DFT results

bilayer of WSiGeN4 (N-Ge-N-W-N-Si-N from the bottom) on MoSi2N4 sliding from AbBcBbA BcCaCcB to AbBcBbA CaAbAaC stacking, stacking sequence read from the bottom up, capital letters denote anions, lattice-matched by strain / r2SCAN+rVV10 (remark: not checked against measurements) / lattice constant a: 2.917 angstrom / biaxial strain Δa/a_0 of the MoSi2N4 sheet: 0.9 % / biaxial strain of the WSiGeN4 (N-Ge-N-W-N-Si-N from the bottom) layer: -0.94 % / absolute vacuum-level offset across a lone WSiGeN4 layer on this lattice: 0.557 V / change in the electrostatic potential step (top vacuum minus bottom vacuum): -222.1 mV / out-of-plane 2D switchable polarisation (magnitude of ΔP_z/2): 0.983 pC/m
a bilayer of GaSe-type Ga2SSe (S-Ga-Ga-Se from the bottom) on GaS sliding from AbbA BccB to AbbA CaaC stacking, sites lettered from the bottom, anions in capitals, strained to a common lattice / r2SCAN+rVV10 (remark: not checked against measurements) / lattice constant a: 3.618 angstrom / biaxial strain Δa/a_0 of the GaS sheet: 1.18 % / biaxial strain of the GaSe-type Ga2SSe (S-Ga-Ga-Se from the bottom) layer: -1.25 % / magnitude of the electrostatic potential step across a lone GaSe-type Ga2SSe layer on this lattice: 0.214 V / change in the electrostatic potential step (top vacuum minus bottom vacuum): 14.8 mV / out-of-plane 2D switchable polarisation (magnitude of ΔP_z/2): 0.065 pC/m
monolayer α-In2Se3-type In2Se2Te whose planes run Se, In, Te, In, Se from the bottom, relaxed from a polar start, tetrahedral metal below and octahedral metal above / r²SCAN (remark: not checked against measurements; another form is lower than the polar one) / lattice constant a: 4.131 angstrom / separation of the two outermost atomic planes: 7.07 angstrom / middle anion height relative to the mean metal height, up positive: 0.420 angstrom / vertical 2D polarization (up is positive): -10.11 pC/m / electrostatic potential step ΔV (upper minus lower vacuum): -1.142 V
bilayer of GaSe-type GaInSe2 (Se-Ga-In-Se from the bottom) on GaSe-type GaInSe2 (Se-In-Ga-Se from the bottom) sliding from AbbA BccB to AbbA CaaC stacking, site order: bottom to top, uppercase = anion / rev-vdW-DF2 (remark: not checked against measurements) / lattice constant (fixed at the monolayer value): 3.904 angstrom / change in the electrostatic potential step (top vacuum minus bottom vacuum): 43.6 mV / out-of-plane 2D switchable polarisation (magnitude of ΔP_z/2): 0.193 pC/m / C11 component of the monolayer's 2D stiffness tensor: 59.8 N/m / C12 component of the monolayer's 2D stiffness tensor: 14.9 N/m
monolayer α-In2Se3-type In2SeTe2 whose planes run Te, In, Se, In, Te from the bottom, relaxed from a polar start, tetrahedral metal below and octahedral metal above / LDA (remark: not checked against measurements) / lattice constant a: 4.209 angstrom / separation of the two outermost atomic planes: 6.93 angstrom / middle anion height relative to the mean metal height, up positive: 0.471 angstrom / vertical 2D polarization (up is positive): -9.3 pC/m / electrostatic potential step ΔV (upper minus lower vacuum): -1.051 V
stack of two antiparallel GeI2 monolayers slipping from the AbC AcB to the AbC BaC stacking sequence, site order: bottom to top, uppercase = anion / optB86b-vdW (remark: not checked against measurements) / lattice constant (fixed at the monolayer value): 4.215 angstrom / change in the electrostatic potential step (top vacuum minus bottom vacuum): -18.7 mV / out-of-plane 2D switchable polarisation (magnitude of ΔP_z/2): 0.083 pC/m / C11 component of the monolayer's 2D stiffness tensor: 26.5 N/m / C12 component of the monolayer's 2D stiffness tensor: 6.6 N/m
antiparallel bilayer of GaSe-type GaTe sliding from AbbA BaaB to AbbA CbbC stacking, site order: bottom to top, uppercase = anion / LDA (remark: not checked against measurements) / lattice constant (fixed at the monolayer value): 4.012 angstrom / sliding energy barrier out of the AbbA CbbC stacking: 23.80 meV per unit cell / sliding barrier per area (out of AbbA CbbC stacking): 1.707 meV/Å² / sliding barrier per unit cell out of AbbA BaaB stacking: 20.55 meV per unit cell / peak interlayer shear stress (out of AbbA CbbC stacking): 393 MPa
bilayer of BiTeCl (Te-Bi-Cl from the bottom) sliding from AbC AcB to AbC BaC stacking, site order: bottom to top, uppercase = anion / r2SCAN+rVV10 / lattice constant (fixed at the monolayer value): 4.247 angstrom
a bilayer of WSiGeN4 (N-Ge-N-W-N-Si-N from the bottom) on WSi2N4 sliding from AbBcBbA BcCaCcB to AbBcBbA CaAbAaC stacking, sites lettered from the bottom, anions in capitals, strained to a common lattice / r2SCAN+rVV10 (remark: not checked against measurements) / lattice constant a: 2.919 angstrom / biaxial strain Δa/a_0 of the WSi2N4 sheet: 0.82 % / biaxial strain of the WSiGeN4 (N-Ge-N-W-N-Si-N from the bottom) layer: -0.88 % / absolute vacuum-level offset across a lone WSiGeN4 layer on this lattice: 0.553 V / change in the electrostatic potential step (top vacuum minus bottom vacuum): -225.6 mV / out-of-plane 2D switchable polarisation (magnitude of ΔP_z/2): 0.999 pC/m
a parallel bilayer of CdCl2 sliding from AbC AbC to AbC BcA stacking, sites lettered from the bottom, anions in capitals / r2SCAN+rVV10 / lattice constant (fixed at the monolayer value): 3.812 angstrom
a CuInP2S6-type monolayer of CuBiP2Se6, relaxed from a polar start, dipole pointing up / LDA (remark: not checked against measurements; another form is lower than the polar one) / lattice constant a: 6.436 angstrom / separation of the two outermost atomic planes: 3.49 angstrom / vertical 2D polarization (up is positive): 2.88 pC/m / electrostatic potential step ΔV (upper minus lower vacuum): 0.325 V
antiparallel bilayer of Bi2Se3 sliding from AbCaB CbAcB to AbCaB AcBaC stacking, site order: bottom to top, uppercase = anion / rev-vdW-DF2 (remark: not checked against measurements) / lattice constant (fixed at the monolayer value): 4.141 angstrom / change in the electrostatic potential step (top vacuum minus bottom vacuum): -48.6 mV / out-of-plane 2D switchable polarisation (magnitude of ΔP_z/2): 0.215 pC/m / C11 component of the monolayer's 2D stiffness tensor: 65.4 N/m / C12 component of the monolayer's 2D stiffness tensor: 17.2 N/m
parallel bilayer WGe2N4, AbBcBbA BcCaCcB → AbBcBbA CaAbAaC sliding, site order: bottom to top, uppercase = anion / LDA (remark: not checked against measurements) / lattice constant (fixed at the monolayer value): 2.982 angstrom / change in the electrostatic potential step (top vacuum minus bottom vacuum): -248.9 mV / out-of-plane 2D switchable polarisation (magnitude of ΔP_z/2): 1.102 pC/m / E_barrier for interlayer sliding: 14.29 meV per unit cell / barrier height per unit area along the sliding path: 1.855 meV/Å^2 / interlayer shear strength: 543 MPa
bilayer of α-In2Se3-type Al2Te3 (fourfold side down) on α-In2Se3-type Al2Te3 (fourfold side up) sliding from AcBbA BaAcB to AcBbA CbBaC stacking, site order: bottom to top, uppercase = anion / rev-vdW-DF2 (remark: not checked against measurements) / lattice constant (fixed at the monolayer value): 4.094 angstrom
monolayer AgInP2Se6 with a CuInP2S6-type structure, downward dipole, relaxed starting from a polar structure / GGA-PBEsol (remark: not checked against measurements; it has no polar well) / lattice constant a: 6.446 angstrom / separation of the two outermost atomic planes: 3.52 angstrom / electrostatic potential step ΔV (upper minus lower vacuum): 0.000 V
bilayer of PtSSe (Se-Pt-S from the bottom) on PtSSe (S-Pt-Se from the bottom) sliding from AbC AbC to AbC BcA stacking, site order: bottom to top, uppercase = anion / rev-vdW-DF2 (remark: not checked against measurements) / lattice constant (fixed at the monolayer value): 3.628 angstrom
Al2S2Se quintuple layer of α-In2Se3 type (Se-Al-S-Al-S from the top), relaxed from a polar start, tetrahedral metal below and octahedral metal above / LDA (remark: not checked against measurements) / lattice constant a: 3.592 angstrom / separation of the two outermost atomic planes: 5.89 angstrom / middle anion height relative to the mean metal height, up positive: 0.353 angstrom / vertical 2D polarization (up is positive): -17.77 pC/m / electrostatic potential step ΔV (upper minus lower vacuum): -2.007 V
6-layer stack of BN in Ab Bc Ca Ab Ca Bc stacking, site order: bottom to top, uppercase = anion / r2SCAN+rVV10 / lattice constant (fixed at the monolayer value): 2.498 angstrom / ΔV (top vacuum − bottom vacuum): 125.1 mV / vertical 2D polarization (up is positive): 1.108 pC/m
WSSe/WSSe bilayer whose lower layer has its Se side up and upper layer its Se side down (S-W-Se then Se-W-S from the bottom), sliding from AbA BcB to AbA CaC, compressive normal stress of 4 GPa across the layers, letters run bottom to top, capital letters denote anions / r2SCAN+rVV10 (remark: not checked against measurements) / lattice constant (fixed at the monolayer value): 3.237 angstrom / absolute vacuum-level offset across a lone WSSe layer on this lattice: 0.716 V / change in the electrostatic potential step (top vacuum minus bottom vacuum): 152.5 mV / out-of-plane 2D switchable polarisation (magnitude of ΔP_z/2): 0.675 pC/m / E_barrier for interlayer sliding: 33.88 meV per unit cell / barrier height per unit area along the sliding path: 3.734 meV/Å^2
parallel bilayer of CdI2-type CaCl2 sliding from AbC AbC to AbC BcA stacking, site order: bottom to top, uppercase = anion / LDA (remark: not checked against measurements) / lattice constant (fixed at the monolayer value): 3.986 angstrom / sliding barrier relative to AbC BcA stacking: 24.55 meV per unit cell / sliding barrier per area (out of AbC BcA stacking): 1.784 meV/Å² / sliding barrier starting from the AbC AbC stacking configuration: 9.59 meV per unit cell / peak interlayer shear stress (out of AbC BcA stacking): 362 MPa
a bilayer of ZrSSe (S-Zr-Se from the bottom) sliding from AbC AbC to AbC BcA stacking, sites lettered from the bottom, anions in capitals / rev-vdW-DF2 (remark: not checked against measurements) / lattice constant (fixed at the monolayer value): 3.713 angstrom / change in the electrostatic potential step (top vacuum minus bottom vacuum): -59.2 mV / out-of-plane 2D switchable polarisation (magnitude of ΔP_z/2): 0.262 pC/m
In2S2Se quintuple layer of α-In2Se3 type (Se-In-S-In-S from the top), relaxed from a polar start, tetrahedral metal below and octahedral metal above / GGA-PBEsol (remark: not checked against measurements; another form is lower than the polar one) / lattice constant a: 3.921 angstrom / separation of the two outermost atomic planes: 6.45 angstrom / middle anion height relative to the mean metal height, up positive: 0.406 angstrom / vertical 2D polarization (up is positive): -11.18 pC/m / electrostatic potential step ΔV (upper minus lower vacuum): -1.262 V
parallel bilayer of GaSe-type InS on ZrSe2 sliding from AbC AbbA to AbC BccB stacking, stacking sequence read from the bottom up, capital letters denote anions, lattice-matched by strain / rev-vdW-DF2 (remark: not checked against measurements) / lattice constant a: 3.823 angstrom / change in the electrostatic potential step (top vacuum minus bottom vacuum): -28.6 mV / out-of-plane 2D switchable polarisation (magnitude of ΔP_z/2): 0.127 pC/m